Simulation summary

Task: estimate the HSE06 on r²SCAN geometries result for an O atom (bonded to 2 In and 2 Ga at 1.97 to 2.22 Å) in amorphous indium gallium zinc oxide with an atomic ratio of In:Ga:Zn = 2:3:1 (non-defective cell, melt-quench realization 5) (remark: such values missed their lab check; a learned potential made the glass).
Answer: C_Q(¹⁷O) 2.70 MHz

Q: What does LC-ωPBE-D3(BJ)/SMD//B3LYP-D4 give for H₃O⁺-mediated Si–N hydrolysis in the SiN_x cluster model Si(NH₂)₂(OH)-NHSiH₃ in aqueous acid (with 6 extra explicit water molecules and 1 M etchant, via an associative route) (remark: this method missed its lab check; probably overstates the barrier, as another protonated group would leave first; ωB97M-V's Si-N barriers are far below those from measured etch rates)?
A: The Gibbs energy of activation at 25 °C taken as the largest increase from the reactants or any preceding minimum is 61.5 kJ mol⁻¹ and the log10 of the reaction rate per bond in 1/s from the Eyring equation at 25 °C with 1 M etchant is 2.0.